CH$_3$-functionalized a-SiO$_2$ with 4.1 Si-CH$_3$ sites per nm², O atom (in a molecule with no bond to the surface; bonded to C; accepting an H bond from O) of intact adsorbed hexafluoroacetylacetone (enol), coverage 0.69 per nm² by HSE06 ΔSCF on r²SCAN+rVV10 geometries (remark: its lab check passed, but had no case like this; one small patch, and a learned potential made the glass; at best metastable, as a reacted form is lower) -> O 1s XPS binding energy referred to the vacuum level of the surface before adsorption and calibrated to a single measured peak 537.40 eV, binding energy offset of the oxygen 1s photoemission peak from the substrate's own peak 0.13 eV